Calculated properties

In2SeS (space group R3m), sheet, 4 layers by PBE+D3(BJ) => mean nearest-neighbour (NN) spacing 2.598 Å, distance between the outermost atomic planes 29.78 Å, average spacing between neighboring layers 8.168 Å
gold, (111)-oriented slab, about 12 Å thick, with silver in place of the outermost gold by GGA-PBEsol => mean nearest-neighbour (NN) spacing 2.872 Å, distance between the outermost atomic planes 9.386 Å, first-neighbor distance from a substitutional site to the film's host atoms 2.864 Å
B19 TiAu (space group Pmma), (110) surface, 3.6 Å film by GGA-PBEsol => mean nearest-neighbour (NN) spacing 2.663 Å, geometric slab thickness excluding atomic radii 2.377 Å, minimum interatomic distance 2.601 Å
ordered W0.5Mo0.5S1.5Se0.5 (space group No. 6), nanosheet, N = 2 layers by PBE+D3(BJ) => mean nearest-neighbour (NN) spacing 2.423 Å, distance between the outermost atomic planes 9.480 Å, average spacing between neighboring layers 6.180 Å
cubic potassium antimonide (110) (space group No. 225), t_film = 5.9 Å by GGA-PBEsol => mean nearest-neighbour (NN) spacing 3.506 Å, geometric slab thickness excluding atomic radii 3.542 Å, minimum interatomic distance 3.495 Å
2H epsilon-gallium selenide, nanosheet, N = 2 layers by PBE+D3(BJ) => mean nearest-neighbour (NN) spacing 2.461 Å, distance between the outermost atomic planes 12.76 Å, average spacing between neighboring layers 7.947 Å
rutile iridium oxide (110), t_film = 12.6 Å by GGA-PBEsol => mean nearest-neighbour (NN) spacing 1.950 Å, geometric slab thickness excluding atomic radii 11.91 Å, minimum interatomic distance 1.926 Å
cobalt, (10-10)-oriented slab, about 11 Å thick, with ruthenium in place of the outermost cobalt by GGA-PBE => mean nearest-neighbour (NN) spacing 2.477 Å, distance between the outermost atomic planes 9.522 Å, first-neighbor distance from a substitutional site to the film's host atoms 2.495 Å